1. wurtzite Al0.67Sc0.33N doped with 8.33% Ga on the cation sites, (0001) epitaxial film, -2% biaxial strain, alloy modeled by one Al28Sc16Ga4N48 SQS: LDA (remark: not checked against measurements) lattice constant a 3.183 Å, lattice constant c 5.081 Å